Relaxed structures from a DFT study of a free-standing 1.93 nm thick (0001) film of Al3Ir (P63/mmc); 15 atomic layers, both faces Al-terminated and cut 1.32 Å above the next Al/Ir layer

They can include metastable forms, forms that only their symmetry keeps from distorting, and reference structures, such as a clean host or a free molecule. Many lattices were held, and may come from another functional.

A film (15 Al and 5 Ir atoms), relaxed in PBEsol:
20
Lattice="4.2693 0 0 2.1347 3.6973 0 0 0 33.1" pbc="T T F"
Al 4.269 2.465 7.577
Al 0 0 8.663
Ir 2.135 1.232 8.859
Al 4.269 2.465 10.142
Al 2.135 1.232 11.347
Al 0 0 12.682
Ir 4.269 2.465 12.688
Al 2.135 1.232 13.999
Al 4.269 2.465 15.226
Al 0 0 16.55
Ir 2.135 1.232 16.55
Al 4.269 2.465 17.874
Al 2.135 1.232 19.101
Al 0 0 20.418
Ir 4.269 2.465 20.412
Al 2.135 1.232 21.753
Al 4.269 2.465 22.958
Ir 2.135 1.232 24.241
Al 0 0 24.437
Al 4.269 2.465 25.523

A film (15 Al and 5 Ir atoms), relaxed in r2SCAN:
20
Lattice="4.2693 0 0 2.1347 3.6973 0 0 0 33.1" pbc="T T F"
Al 4.269 2.465 7.555
Al 0 0 8.616
Ir 2.135 1.232 8.868
Al 4.269 2.465 10.121
Al 2.135 1.232 11.343
Al 0 0 12.661
Ir 4.269 2.465 12.692
Al 2.135 1.232 13.984
Al 4.269 2.465 15.235
Al 0 0 16.55
Ir 2.135 1.232 16.55
Al 4.269 2.465 17.865
Al 2.135 1.232 19.116
Al 0 0 20.439
Ir 4.269 2.465 20.408
Al 2.135 1.232 21.757
Al 4.269 2.465 22.979
Ir 2.135 1.232 24.232
Al 0 0 24.484
Al 4.269 2.465 25.545

A film (15 Al and 5 Ir atoms, net moment 1.1 μB), relaxed in r2SCAN:
20
Lattice="4.2693 0 0 2.1347 3.6973 0 0 0 33.1" pbc="T T F"
Al 4.269 2.465 7.548
Al 0 0 8.622
Ir 2.135 1.232 8.866
Al 4.269 2.465 10.12
Al 2.135 1.232 11.34
Al 0 0 12.656
Ir 4.269 2.465 12.7
Al 2.135 1.232 13.981
Al 4.269 2.465 15.237
Al 0 0 16.55
Ir 2.135 1.232 16.55
Al 4.269 2.465 17.863
Al 2.135 1.232 19.119
Al 0 0 20.444
Ir 4.269 2.465 20.4
Al 2.135 1.232 21.76
Al 4.269 2.465 22.98
Ir 2.135 1.232 24.234
Al 0 0 24.478
Al 4.269 2.465 25.552
